Task: estimate the r²SCAN result for CdBiS2Br (space group C2/m) (at 300 K).
Answer: median group speed of heat-carrying modes in the direction of best heat conduction 1.3 km/s and median phonon scattering time for heat-carrying modes in the direction of best heat conduction 4.4 ps

Q: What does r²SCAN+rVV10 give for CrPS4 (chromium thiophosphate) (space group C2/m) (at 600 K)?
A: The median group speed of heat-carrying modes in the direction of best heat conduction is 2.9 km/s and the median phonon scattering time for heat-carrying modes in the direction of best heat conduction is 11 ps.

Q: What does r²SCAN give for CuTa2O6 (copper(II) tantalate) (space group P-1) (at 300 K)?
A: The median group speed of heat-carrying modes in the direction of best heat conduction is 2.2 km/s and the median phonon scattering time for heat-carrying modes in the direction of best heat conduction is 14 ps.

Q: What does r²SCAN+rVV10 give for PtSe2 (platinum diselenide) (space group R-3m) (at 300 K)?
A: The median velocity of phonons carrying heat along the worst-conducting direction is 0.70 km/s and the median τ_ph (heat carriers, lowest-κ direction) is 67 ps.

Task: estimate the r²SCAN+rVV10 result for CdDyCsSe3 (space group Cmcm) (at 600 K).
Answer: median velocity of phonons carrying heat along the worst-conducting direction 0.83 km/s and median τ_ph (heat carriers, lowest-κ direction) 6.1 ps

Q: What does r²SCAN+U give for V3O2F5 (space group Immm) (at 600 K)?
A: The median velocity of phonons carrying heat along the worst-conducting direction is 2.2 km/s and the median τ_ph (heat carriers, lowest-κ direction) is 16 ps.

Task: estimate the r²SCAN+rVV10 result for GaSe (space group P-6m2) (at 600 K).
Answer: median velocity of phonons carrying heat along the worst-conducting direction 1.2 km/s and median τ_ph (heat carriers, lowest-κ direction) 38 ps

Task: estimate the r²SCAN result for NbNaS2 (space group P63/mmc) (at 600 K).
Answer: median velocity of phonons carrying heat along the worst-conducting direction 1.7 km/s and median τ_ph (heat carriers, lowest-κ direction) 6.2 ps

Q: What does r²SCAN give for SrBOF3 (space group P21/c) (at 600 K)?
A: The median group speed of heat-carrying modes in the direction of best heat conduction is 2.1 km/s and the median phonon scattering time for heat-carrying modes in the direction of best heat conduction is 0.52 ps.

Q: What does r²SCAN give for Ga4CdAs4S (space group R3m) (at 600 K)?
A: The median velocity of phonons carrying heat along the worst-conducting direction is 2.1 km/s and the median τ_ph (heat carriers, lowest-κ direction) is 50 ps.

Task: estimate the r²SCAN result for LaMg2NbN4 (space group Pmn21) (at 600 K).
Answer: median velocity of phonons carrying heat along the worst-conducting direction 2.1 km/s and median τ_ph (heat carriers, lowest-κ direction) 13 ps

Q: What does r²SCAN give for Zn2Sr2O2TeS (space group P3m1) (at 300 K)?
A: The median velocity of phonons carrying heat along the worst-conducting direction is 1.9 km/s and the median τ_ph (heat carriers, lowest-κ direction) is 22 ps.

Q: What does r²SCAN give for TaLiO2 (space group P63/mmc) (at 300 K)?
A: The median velocity of phonons carrying heat along the worst-conducting direction is 3.4 km/s and the median τ_ph (heat carriers, lowest-κ direction) is 49 ps.

Task: estimate the r²SCAN result for β-Y2NCl3 (space group C2/m) (at 300 K).
Answer: median velocity of phonons carrying heat along the worst-conducting direction 1.2 km/s and median τ_ph (heat carriers, lowest-κ direction) 15 ps

Task: estimate the r²SCAN+rVV10 result for InKTe2 (space group I4/mcm) (at 300 K).
Answer: median group speed of heat-carrying modes in the direction of best heat conduction 1.3 km/s and median phonon scattering time for heat-carrying modes in the direction of best heat conduction 11 ps

Task: estimate the r²SCAN result for PbAs2O6 (space group P-31m) (at 300 K).
Answer: median velocity of phonons carrying heat along the worst-conducting direction 2.5 km/s and median τ_ph (heat carriers, lowest-κ direction) 15 ps